Ti2Sn [I4/mmm], on the lattice of Hf2Sn by r2SCAN → lowest zone-centre optic mode frequency (negative when imaginary) 135.9 cm^-1
CuHg2GaTe2S2 [P1] by TPSSh (remark: doubtful: it includes the strain energy of another functional's geometry) → energy relative to the composition-weighted average of CuHg2GaTe4 and CuHg2GaS4 in their I-4 forms 19.87 meV/atom
Ba2AgSb [R3m] by WC → directionally averaged hole effective mass (harmonic mean) 0.725 mₑ
2H-silver aluminum oxide, +2.25% shear strain between [11-20] and [0001] by PET-OMat-S (machine-learned potential) → κl,avg (300 K) 34.56 W/(m K), lattice contribution to the thermal conductivity normal to the c axis at 300 K 36.26 W/(m K), c-axis lattice thermal conductivity at 300 K 31.16 W/(m K), directionally averaged lattice thermal conductivity at 300 K without isotope scattering 35.06 W/(m K)